Simulation summary

r²SCAN+rVV10 predicts that non-crystalline Hf–La–Zr–O–N (18.6 at.% Hf, 14.5 at.% La, 4.1 at.% Zr, 54.7 at.% O and 8.2 at.% N) (remark: a learned potential made the glass) has a specific mass of 7.77 g/cm³.

r²SCAN+rVV10 predicts that amorphous Si59H29C12 at 2.250 g/cm³ (remark: a learned potential made the glass; the alloy has partly unmixed) has an amorphous limit of thermal conductivity (Cahill–Pohl) at 300 K of 1.2 W/(m K), a Cahill-Pohl minimum thermal conductivity at high temperature of 1.5 W/(m K), a longitudinal sound velocity of 7.46 km/s and a transverse speed of sound of 4.11 km/s.

r²SCAN predicts that amorphous Ni69Si19Mg12 (remark: a learned potential made the glass; this method failed its lab check) has a thermal conductivity at 300 K of 7.85 W/(m K), a charge-carrier thermal conductivity at 300 K of 7.06 W/(m K) and a lattice thermal conductivity κL at 300 K of 0.78 W/(m K).

r²SCAN+rVV10 gives amorphous hafnium niobium aluminum oxide (Nb/(Hf+Nb+Al) = 0.23, Al/(Hf+Nb+Al) = 0.18) (remark: a learned potential made the glass; this method failed its lab check; its conductivities tend to be low) an AF thermal conductivity at 600 K of 1.03 W/(m K).

r²SCAN+rVV10 predicts that amorphous silicon germanium titanium barium oxide (Ge/(Si+Ge+Ti+Ba) = 0.22, Ti/(Si+Ge+Ti+Ba) = 0.22, Ba/(Si+Ge+Ti+Ba) = 0.06) (remark: a learned potential made the glass) has an average Ba Born effective charge Z* of 2.64 e, an average Ge Born effective charge Z* of 3.44 e, an average O Born effective charge Z* of -1.81 e, an average Si Born effective charge Z* of 3.46 e and an average Ti Born effective charge Z* of 4.00 e.

r²SCAN predicts that amorphous SiBON (19.2 at.% Si, 17.7 at.% B, 59.3 at.% O and 3.8 at.% N) (remark: a learned potential made the glass) has a low-frequency dielectric constant of 3.798.

r²SCAN+rVV10 predicts that amorphous Hf67Sc33 oxide (remark: a learned potential made the glass; this method failed its lab check; its conductivities tend to be low) has an Allen–Feldman (AF) thermal conductivity at T = 300 K of 0.874 W/(m K) and a coefficient of thermal diffusivity at 300 K of 0.340 mm²/s.

r²SCAN+rVV10 gives amorphous Ge41Sb7Se28S24 (remark: a learned potential made the glass) a gravimetric density of 4.279 g/cm³, an E-modulus of 27.304 GPa, an average CN of 2.923, an average bond distance of 2.442 Å and a ΔE_form of -0.153 eV per atom.

HSE predicts that Ta on Al's site in amorphous AlN (mean over sites) (remark: this method failed its lab check in oxides; a learned potential made the glass) has a (0/2+) charge transition level above the VBM of 2.31 eV and a (0/2+) charge transition level below the CBM of 1.21 eV.

r²SCAN gives amorphous Nb₇Si₃ (remark: a learned potential made the glass; this method failed its lab check) a total thermal conductivity (T = 100 K) of 1.90 W/(m K), a total thermal conductivity (T = 150 K) of 2.69 W/(m K), a total thermal conductivity (T = 200 K) of 3.43 W/(m K), a total thermal conductivity (T = 250 K) of 4.16 W/(m K), a total thermal conductivity (T = 400 K) of 6.36 W/(m K) and a total thermal conductivity (T = 500 K) of 7.87 W/(m K).

r²SCAN+rVV10 predicts that amorphous Ge₂PSe₇ (remark: a learned potential made the glass) has a specific mass of 4.01 g/cm³.

r²SCAN predicts that amorphous Co-B-Si (18 at.% B and 10 at.% Si, balance Co) (remark: a learned potential made the glass) has a gravimetric density of 7.912 g/cm³, an average CN of 11.99, an average bond distance of 2.405 Å and a ΔE_form of -0.037 eV per atom.

r²SCAN+rVV10 predicts that amorphous Te-Sb-Se (13 at.% Sb and 11 at.% Se, balance Te) (remark: a learned potential made the glass) has a gravimetric density of 5.750 g/cm³, an E-modulus of 20.578 GPa, an average CN of 2.431, an average bond distance of 2.830 Å and a ΔE_form of 0.061 eV per atom.

r²SCAN+rVV10 gives amorphous SiC₂.₃₄₆N₀.₅ (mass density 2.732 g cm⁻³) (remark: a learned potential made the glass) a harmonic specific heat at 500 K of 1.07 J g⁻¹ K⁻¹ and a harmonic specific heat at 600 K of 1.18 J g⁻¹ K⁻¹.

r²SCAN with HSE06's shift gives amorphous Te-Ge (37 at.% Ge, balance Te) (remark: a learned potential made the glass; this method failed a lab check: Tauc gap, between like materials) a calculated optical gap E_opt from Tauc extrapolation of 0.468 eV.

r²SCAN+rVV10 gives amorphous Te-Se-Ge-Si (28 at.% Se, 25 at.% Ge and 6 at.% Si, balance Te) (remark: a learned potential made the glass; this method failed its lab check; its conductivities tend to be low) an Allen–Feldman (AF) thermal conductivity at T = 300 K of 0.126 W/(m K) and a coefficient of thermal diffusivity at 300 K of 0.105 mm²/s.

a learned potential predicts that amorphous Se-S-Ga-Sb (12.8 at.% S, 8 at.% Ga and 7 at.% Sb, balance Se) has a specific mass of 4.166 g/cm³ and a total atom concentration of 33.340 atoms/nm³.

r²SCAN predicts that amorphous Co63B24Nb13 (remark: a learned potential made the glass) has a harmonic specific heat at 100 K of 0.208 J g⁻¹ K⁻¹, a harmonic specific heat at 150 K of 0.296 J g⁻¹ K⁻¹, a harmonic specific heat at 200 K of 0.350 J g⁻¹ K⁻¹, a harmonic specific heat at 250 K of 0.385 J g⁻¹ K⁻¹, a harmonic specific heat at 300 K of 0.409 J g⁻¹ K⁻¹ and a harmonic specific heat at 400 K of 0.436 J g⁻¹ K⁻¹.

r²SCAN with HSE06's shift gives amorphous ITO (In:Sn = 55:45) (remark: a learned potential made the glass) an index of refraction (n) for 633 nm light of 2.094.

r²SCAN+rVV10 gives amorphous C:H (20 at.% H, mass density 2.340 g cm⁻³) (remark: a learned potential made the glass) a cell pressure of 5.0 GPa.

r²SCAN+rVV10 predicts that amorphous zinc indium tungsten oxide (In/(Zn+In+W) = 0.39, W/(Zn+In+W) = 0.16) (remark: a learned potential made the glass; this method failed its lab check; its conductivities tend to be low) has an Allen–Feldman (AF) thermal conductivity at T = 300 K of 0.694 W/(m K) and a coefficient of thermal diffusivity at 300 K of 0.276 mm²/s.

HSE predicts that amorphous Si80Sr20 oxide (remark: a learned potential made the glass) has a calculated Eg including tail states of 5.602 eV.

r²SCAN+D3 gives amorphous S-Te-As-Si (21 at.% Te, 17 at.% As and 13 at.% Si, balance S) (remark: a learned potential made the glass) a calculated band gap excluding tail states of 1.652 eV.

r²SCAN+rVV10 predicts that amorphous lanthanum titanium hafnium oxide (Ti/(La+Ti+Hf) = 0.33, Hf/(La+Ti+Hf) = 0.29) (remark: a learned potential made the glass; this method failed its lab check; its conductivities tend to be low) has an AF thermal conductivity at 600 K of 0.902 W/(m K).